First-principles data

hydroxylated wurtzite ZnO(0001) surface with 5.6 OH per nm² in bridge sites, Ta atom (in C8H24N4Ta; bonded to 4 N, and to 2 O of the surface) of the adsorbed product of the step O-H* + Ta(NMe2)5 → O-Ta(NMe2)4* + HNMe2, 0.92 nm⁻² coverage by HSE06 ΔSCF on r²SCAN+rVV10 geometries (remark: not checked against measurements; the slab has an unscreened polarization field; the product may have lower forms; less sure for a transition metal in a compound) -> Ta 4f7/2 binding energy shift with respect to the Ta atom bonded to 5 N in Ta(NMe2)5 vapour -1.86 eV
(10-10) face of AlN whose topmost Al atoms each carry one NH2 and whose topmost N atoms each carry one H, band of the rock of NH2 bonded to Hf (2 modes per cell) at the reacting site after the step N-H* + N-Hf(NH2)3* → (N)2Hf(NH2)2* + NH3 (earlier: HfCl4 binds at N-H and loses Cl as HCl, then NH3 replaces the grafted group's Cl with NH2, releasing HCl (three times)), supercell cross-section 0.9 nm² by rev-vdW-DF2 (remark: not checked against measurements; the product may have lower forms; less sure, as it couples to atoms that were held) -> per-cell infrared absorption intensity for light polarized normal to the surface 0.1 km/mol